Computed values

Task: estimate the AMSET without the carriers' screening of phonons (r2SCAN's bands fitted to HSE06's, with spin-orbit coupling) result for RuBiTe [P2₁/c] (temperature: 600, bands: hse06, carriers: holes, doping: 19).
Answer: mobility of holes at 600 K by AMSET 66 cm²/(V s), mobility of holes at 600 K by AMSET along the second-best axis 61 cm²/(V s), share of polar phonons in the pure crystal's scattering of holes at 600 K 96 %, rate at which polar phonons scatter holes in the pure crystal at 600 K 40.3 per ps, mobility with 10¹⁹ holes per cm³ at 600 K by AMSET 58 cm²/(V s) and conductivity with 10¹⁹ holes per cm³ at 600 K by AMSET 93 S/cm

Q: What does AMSET without the carriers' screening of phonons (r2SCAN's bands fitted to HSE06's, without spin-orbit coupling) give for LiRb₂Sb [P6₃/mmc] (temperature: 600, bands: hse06, carriers: holes, doping: 19)?
A: The mobility of holes at 600 K by AMSET is 3 cm²/(V s), the mobility of holes at 600 K by AMSET along the second-best axis is 4 cm²/(V s), the share of polar phonons in the pure crystal's scattering of holes at 600 K is 95 %, the rate at which polar phonons scatter holes in the pure crystal at 600 K is 388.3 per ps, the mobility with 10¹⁹ holes per cm³ at 600 K by AMSET is 3 cm²/(V s) and the conductivity with 10¹⁹ holes per cm³ at 600 K by AMSET is 4 S/cm.